Simulation summary

CaTlO6Cl (space group P312) by PBEsol (remark: without LO-TO splitting) -> highest optical phonon frequency at Γ 649 cm⁻¹
LaRuIn5 (space group P4/mmm) by r2SCAN -> room-temperature resistivity 19.5 micro-ohm cm
Hf3Se4Te2 (space group C2/m) by rVV10 -> DOS near EF (about ±0.2 eV) 0.110 states/eV per atom, Hill shear modulus 20.14 GPa, Hill-averaged Young's modulus 49.70 GPa, ν (Hill average) 0.234
Sc2Cu3Ga (space group R-3m) by PBEsol -> DOS near EF (about ±0.2 eV) 0.680 states/eV per atom, Hill shear modulus 57.80 GPa, Hill-averaged Young's modulus 148.7 GPa, elastic constant C11 201.4 GPa, elastic constant C12 71.00 GPa, elastic constant C13 74.46 GPa
TiCoAgCu (space group P4mm), at 4 GPa by OFR2 -> mean atomic volume 13.2 A^3/atom
half-Heusler TiIrSb (space group F-43m), -2.4% uniaxial strain along [110] by r2SCAN -> mass density 10.47 g/cm^3, mean nearest-neighbor separation 2.632 Å, shortest center-to-vertex distance in the Ti coordination polyhedron 2.626 Å, maximum first-shell bond length around titanium 2.677 Å, strain averaged over the two transverse directions 0.794 %
gamma-GaSe (space group R3m), -2% uniaxial strain along [1-100] by r2SCAN+D3(BJ) (remark: without LO-TO splitting) -> highest optical phonon frequency at Γ 313 cm⁻¹ [lab value: unstrained GaSe (γ, R3m): highest zone-centre phonon = 307.4 cm⁻¹ (single crystal, 298 K, A1 mode, Raman scattering)]
InO (space group I4/mmm), -1% biaxial strain in the (001) plane by PBEsol -> computed direct band gap 0.697 eV
NbMn4Pb (space group F-43m) by PBEsol+DMFT -> largest local d moment surviving at long times in the paramagnet 3.094 Bohr magnetons, largest instantaneous d-shell magnetic moment 3.400 Bohr magnetons
In2SiBi2 (space group C2/m) by HSE06 -> mean atomic volume 28.2 A^3/atom
In5Ga2Sb3As4 (space group R3m), -3.6% uniaxial strain along [0001] by CHGNet 0.3.0 (machine-learned potential) -> mean atomic volume 30.3 A^3/atom
Pd2In3 (space group P-3m1), +2.4% uniaxial strain along [0001], other dimensions held by HSE06 (remark: doubtful: the k-mesh, or the interpolation on it, may be too coarse; without LO-TO splitting) -> highest optical phonon frequency at Γ 160 cm⁻¹
Ag6TeSe6 (space group R-3m) by SevenNet-l3i5 (machine-learned potential) -> formation enthalpy -0.04 eV/atom
BaInO6I (space group P312) by r2SCAN -> electron band mass 0.52 m0
TiGe2C3 (space group P6_3mc) by PET-MAD-S 1.6+D3(BJ) (machine-learned potential) -> mean atomic volume 12.3 A^3/atom
TaW4 (space group R-3m), +2% biaxial strain in the (11-20) plane by HSE06 -> lowest zone-center optical phonon frequency (negative if imaginary) 160.4 cm⁻¹
Sc2ZrAg3 (space group P4/mmm), on the lattice of Sc2ZrPd3 by vdW-DF-C09 -> computed band gap 0.00 eV
Zn5S3Se2 (space group I-4m2) by PET-OMat-S (machine-learned potential) -> formation enthalpy -0.77 eV/atom
Pd2RhAl3 (space group P-3m1) by LDA -> DOS near EF (about ±0.4 eV) 0.437 states/eV per atom, formation energy referenced to the Pm-3m phases of RhAl and PdAl 35.23 meV atom⁻¹
HfTe (space group I4_1md) by PBEsol -> mean atomic volume 22.8 A^3/atom
Cs2K2OBr2 (space group I4/mmm) by PBEsol -> electron band mass 0.36 m0
CoSn2 (space group I4/mcm), +2.4% uniaxial strain along [100], other dimensions held by r2SCAN -> mean nearest-neighbor separation 2.719 Å, shortest center-to-vertex distance in the Co coordination polyhedron 2.712 Å, maximum first-shell bond length around cobalt 2.757 Å
SrMg2PAs (space group P3m1) by WC -> harmonic average of the effective mass of holes over crystal directions 0.287 m0
HgBe3STe3 (space group Amm2) by MACE-MPA-0 (machine-learned potential) -> mean atomic volume 23.7 A^3/atom